* Hg2Cd2SeTe3 (Amm2), Te_Cd⁰ center (next to 2 Se and 2 Te), supercell of 32 atoms: PBEsol+D3 total spin moment per cell 1.926 μ_B, maximum local spin moment 0.465 μ_B
* CaBiS2Cl (C2/m): DFT-PBEsol bulk modulus K 33 GPa
* LaCa4 (R-3m), (11-20) facet, d_slab = 7.6 Å: vdW-DF3-opt2 calculated band-gap energy 0.00 eV
* GaMg3, slab model of the (111) surface, thickness ~12 Å, Y replacing the outermost Ga atoms: DFT-PBEsol density of states within about 0.2 eV of the Fermi energy 0.721 states/eV per atom
* AlPt3Fe2 (Cmmm), (010) facet, d_slab = 11.7 Å: EAM (force field) surface energy 2.17 J m-2
* CuHfSc (I4mm), Hf_i⁰ center, supercell of 27 atoms: r2SCAN+D3(BJ) density of states within about 0.4 eV of the Fermi energy 0.930 states/eV per atom
* Al3ZnNi4 (P4/mmm), (110) facet, d_slab = 6.1 Å: DFT-PBEsol surface energy 1.77 J m-2
* Rh4Al (I4/m): HISS density of states within about 0.2 eV of the Fermi energy 0.588 states/eV per atom
* Ga2Se2Te (I41md), Ni substituting for Ga, 1 in 16: HISS total spin moment per cell 1 μ_B, maximum local spin moment 1.497 μ_B
* Bi4PdRh (P4/mmm), Cd_Bi center, 1 out of 16: DFT-HSE06 substitution energy 0.30 eV
* laurionite-type SrHOI, (010) facet, d_slab = 4.2 Å: DFT-HSE06 calculated lowest direct band-gap energy E_dir 5.077 eV
* NpLi3O4 (Fmmm), Ag_Li center (site 1 of 3), 1 out of 12: DFT-PBEsol total spin moment per cell 8 μ_B, maximum local spin moment 1.740 μ_B
* ZnSn2O3 (Pmmn), isolated sheet, layer count 1: HSE06+D3 energy of cleavage 0.20 J m-2
* Al5Cu (P4/mmm), (101) facet, d_slab = 13.6 Å: DFT-PBEsol surface energy 1.18 J m-2
* IrTaO4 (C2/m), (100) facet, d_slab = 17.8 Å: r2SCAN+D3(BJ)-ATM surface energy 1.78 J m-2
* Au2Ni5Ir (Immm): DFT-PBEsol a 5.322 Å, b 5.310 Å, c-axis lattice parameter 7.110 Å, density ρ 14.54 g/cm3, mean distance to the closest neighbouring atom 2.587 Å, average distance between Au and its 12 nearest neighbours 2.611 Å